First-principles data

InGaP₂(11-20) surface [P3m1, no. 156], t_film = 4.0 Å | LAK | CBM depth below vacuum 3.7 eV
Cd₂SSe(11-20) surface [P3m1, no. 156], t_film = 6.3 Å | HSE06 hybrid DFT | CBM depth below vacuum 3.7 eV
InAl₂P₂As(100) surface [Imm2, no. 44], t_film = 8.0 Å | r2SCAN+D3(BJ) | CBM depth below vacuum 4.1 eV
TiTaO₄(110) surface [I4₁md, no. 109], t_film = 9.5 Å | r2SCAN meta-GGA | CBM depth below vacuum 4.3 eV
In2PSb [P3m1], (11-20) surface, 6.6 Å film | DFT (PBEsol) | CBM depth below vacuum 4.4 eV
InAlGa₂S₆(010) surface [Cm, no. 8], t_film = 5.5 Å | HSE06@PBE | CBM depth below vacuum 4.0 eV
SrNi₂As₂(101) surface [I4/mmm, no. 139], t_film = 3.9 Å | DFT (PBE) | CBM depth below vacuum 4.5 eV
α-PbF₂(010) surface, t_film = 3.9 Å | DFT (PBE) | CBM depth below vacuum 1.9 eV
ZnSe, (110) slab, thickness ≈ 8 Å, Te substituted for the outermost Se | DFT (PBEsol) | CBM depth below vacuum 3.4 eV
WMoS₂Se₂ [Pm, no. 6], 2D form, 3 ML | DFT-LDA | CBM depth below vacuum 4.4 eV
Pb3Sn2S5 [C2/m], (010) surface, 4.2 Å film | HSE06 hybrid DFT | CBM depth below vacuum 3.0 eV
Pb₈Se₅S₃, 2D form | HSE06@PBE | CBM depth below vacuum 2.8 eV